DFT results

According to HSE06, the (001) facet of Ag₂Al in P4/nmm (slab thickness = 12.0 Å) has a theoretical electronic band gap of 0.00 eV.

At the LDA level, a two-dimensional structure of ScAgP₂Se₆ in P3̄1c (3-layer slab) (remark: doubtful: the cell may not be fully relaxed) shows a theoretical electronic band gap of 1.59 eV.